- AlBa₂SiP (P2₁/m, No. 11): r2SCAN+D3(BJ) cell volume per atom 32 Å³ per atom
- Sn₂MgO₅ (Cmc2₁, No. 36), neutral Sn monovacancy (V_{Sn}) (site 2 of 2), 32-atom cell: PBEsol (remark: doubtful: the cell isn't fully relaxed) net spin magnetic moment per cell 2 μB, highest spin moment of any atom 0.547 μB
- Hg₂Cd₃Se₅ (R3m, No. 160): HSE06 unit-cell edge length a 4.357 angstrom, unit-cell parameter c 53.26 angstrom, mass per unit volume 6.448 g/cc, mean nearest-neighbour distance 2.664 angstrom, closest atom–atom distance 2.661 angstrom
- AgMnBr3 (C2/m): PBEsol+U highest spin moment of any atom 4.594 μB
- NiFe₄Mn₂(112̄0) slab (R3̄m, No. 166), 3.6 Å film: PBEsol (remark: doubtful) mean nearest-neighbour distance 2.359 angstrom, slab thickness between the outermost nuclei 2.753 angstrom, closest atom–atom distance 2.249 angstrom
- Au₃Y(001) slab (Pmmn, No. 59), 5.1 Å film: PBEsol vacuum work function 4.3 eV
- Mo₆Ta₅Hf(001) slab (Immm, No. 71), 6.8 Å film: HSEsol vacuum work function 4.9 eV
- V₁₁Ti₂ (R3̄m, No. 166): r²SCAN D(E) averaged from about 0.4 eV below to about 0.4 eV above EF 1.240 states/eV per atom
- Fe3Ge (Fm-3m), Re substituting for Fe (next to 4 Fe and 4 Ge), 1 in 24: r²SCAN D(E) averaged from about 0.4 eV below to about 0.4 eV above EF 0.766 states/eV per atom, electron spin polarization in an energy window around EF -43.32 %, net spin magnetic moment per cell 54.64 μB, highest spin moment of any atom 2.771 μB
- Ag₂Pt(100) slab (P2/m, No. 10), 20.8 Å film: HISS (remark: doubtful: it includes the strain energy of another functional's geometry) surface energy 1.0 J/m²
- Fe₂Nb₂Sc₂SiGe₃ (Cm, No. 8): HSE06 (remark: doubtful: it includes the strain energy of another functional's geometry) mixing energy relative to ScNbFeSi₂ and ScNbFeGe₂ in the C2/m structure -31.27 meV per atom
- PdRb₂H₆ (Fm3̄m, No. 225), neutral interstitial Rb (Rbᵢ), 36-atom cell: r2SCAN+D3(BJ) calculated largest gap near EF 3.617 eV, calculated occupied-unoccupied gap 0.000 eV